## FeIrPdRh [P4mm], neutral Ir on the Rh site, 32-atom cell
DFT-PBEsol results
density of states within about 0.4 eV of the Fermi level: 1.156 states/eV per atom
spin polarisation near the Fermi level: -0.99 %
net spin moment of the cell: 0.107 μB
largest spin moment on one atom: 2.589 μB

## Pt3Ni5GeSi3 [Pm]
DFT-HSE06 results
density of states within about 0.4 eV of the Fermi level: 0.151 states/eV per atom

## C4MoTiZr2 [R3m], neutral vacancy on the Zr sublattice (site 2 of 2), 32-atom cell
DFT-HSE06 results
density of states within about 0.4 eV of the Fermi level: 0.270 states/eV per atom

## Au3Cu [Pm-3m], Hf substitutional on Au, 3.7% Hf
r²SCAN+D3(BJ)-ATM results
density of states within about 0.4 eV of the Fermi level: 0.299 states/eV per atom

## CoFeNiO4 [Imma]
DFT-PBEsol results
remark: doubtful
density of states within about 0.4 eV of the Fermi level: 0.385 states/eV per atom
spin polarisation near the Fermi level: -40.54 %
largest spin moment on one atom: 3.256 μB

## Al2CoCu3Ti2 [Pm], In substitutional on Al (5-fold site), 12.5% In
optB88-vdW results
density of states within about 0.4 eV of the Fermi level: 0.711 states/eV per atom

## Zr2Ti2CrN5 [I4/mmm]
DFT-r2SCAN results
density of states within about 0.4 eV of the Fermi level: 0.374 states/eV per atom
spin polarisation near the Fermi level: 7.01 %
largest spin moment on one atom: 2.763 μB

## Al6PdSr2Zn [R-3], Pb substitutional on Al, 1 in 24
HSE12s results
density of states within about 0.4 eV of the Fermi level: 0.264 states/eV per atom

## Ge4NiPd3 [Pm]
DFT-PBEsol results
density of states within about 0.4 eV of the Fermi level: 0.299 states/eV per atom

## CaIrO3 [Cmcm], Se substitutional on O (4-fold site), 1 in 18
DFT-HSE06 results
density of states within about 0.4 eV of the Fermi level: 0.244 states/eV per atom

## MnIr3 [P63/mmc]
DFT (LDA) results
remark: not the ground state
density of states within about 0.4 eV of the Fermi level: 1.105 states/eV per atom
spin polarisation near the Fermi level: 40.73 %
largest spin moment on one atom: 1.965 μB

## PPt5Sn [P4/mmm], Ir substitutional on Pt (11-fold site), 1 in 20
MS-PBEl results
density of states within about 0.4 eV of the Fermi level: 0.324 states/eV per atom

## AlFe2Ti [Fm-3m], neutral vacancy on the Al sublattice, 32-atom cell
DFT-r2SCAN results
density of states within about 0.4 eV of the Fermi level: 0.576 states/eV per atom
spin polarisation near the Fermi level: -44.44 %
net spin moment of the cell: 11.18 μB
largest spin moment on one atom: 1.986 μB

## Cu2GePd6 [C2/m], Bi substitutional on Ge, 1 in 4
DFT-PBEsol results
density of states within about 0.4 eV of the Fermi level: 0.595 states/eV per atom

## B2CV5 [I4/mcm], Ti substitutional on vanadium (8-fold site), 5% Ti
rMS-RPBEl results
density of states within about 0.4 eV of the Fermi level: 0.498 states/eV per atom

## CoIn6 [P4/mmm], Zn substitutional on In (site 1 of 3), 1 in 24
LDA (VWN) results
density of states within about 0.4 eV of the Fermi level: 0.590 states/eV per atom

## CaIn7Ir2 [I4/mmm]
vdW-DF3-opt2 results
density of states within about 0.4 eV of the Fermi level: 0.509 states/eV per atom

## Ag3Ga3Mg [R-3]
DFT-PBEsol results
density of states within about 0.4 eV of the Fermi level: 0.241 states/eV per atom

## AuSb2U [P4/nmm], In substitutional on Sb (8-fold site), 1 in 16
DFT-r2SCAN results
density of states within about 0.4 eV of the Fermi level: 0.681 states/eV per atom
spin polarisation near the Fermi level: 12.74 %
net spin moment of the cell: 0.856 μB
largest spin moment on one atom: 2.516 μB

## HfSe2Te2Zr [P-3m1], Bi substitutional on Se (next to 3 Hf), 1 in 16
r²SCAN+SOC results
density of states within about 0.4 eV of the Fermi level: 0.202 states/eV per atom

## As2B3InP2 [Amm2]
DFT-HSE06 results
density of states within about 0.4 eV of the Fermi level: 0.010 states/eV per atom

## CuGe2Ta [P4/nmm]
rev-vdW-DF2 results
density of states within about 0.4 eV of the Fermi level: 0.267 states/eV per atom

## Zr6IrBiSb [P-6]
DFT (LDA) results
density of states within about 0.4 eV of the Fermi level: 0.860 states/eV per atom

## MgV4GaC2 [P-6m2], neutral Ga-on-Mg antisite, 32-atom cell
DFT-HSE06 results
density of states within about 0.4 eV of the Fermi level: 0.413 states/eV per atom

## InRh2U2 [P4/mbm], Pt substitutional on Rh, 25% Pt
mBEEF results
density of states within about 0.4 eV of the Fermi level: 2.001 states/eV per atom
spin polarisation near the Fermi level: 63.47 %
net spin moment of the cell: 7.854 μB
largest spin moment on one atom: 2.037 μB

## Nb4SiZn [P4/mcc]
r²SCAN+SOC results
density of states within about 0.4 eV of the Fermi level: 0.669 states/eV per atom

## Hf4Cr2CN5 [P-3m1]
r²SCAN-L results
density of states within about 0.4 eV of the Fermi level: 0.249 states/eV per atom
spin polarisation near the Fermi level: -24.15 %
largest spin moment on one atom: 2.347 μB

## NP2W3 [P-62c]
rSCAN results
density of states within about 0.4 eV of the Fermi level: 0.469 states/eV per atom

## Ta2Si [I4/mcm], Mn substituting for Si, 1 in 8
vdW-DF results
density of states within about 0.4 eV of the Fermi level: 0.625 states/eV per atom

## D022 Pd3Ta, Re substitutional on Pd (site 2 of 2), 16.7% Re
r²SCAN-L results
density of states within about 0.4 eV of the Fermi level: 0.805 states/eV per atom

## Cr3Se4 [P-1]
DFT-r2SCAN results
density of states within about 0.4 eV of the Fermi level: 0.256 states/eV per atom
largest spin moment on one atom: 3.338 μB
experiment: Cr3Se4 (C2/m): ordered moment = 4 μB (for Cr, 4.2 K, Cr I site)

## Al3Sr2Zn [Cm], Ba substitutional on Sr (site 2 of 2), 1 in 8
DFT-r2SCAN results
density of states within about 0.4 eV of the Fermi level: 0.426 states/eV per atom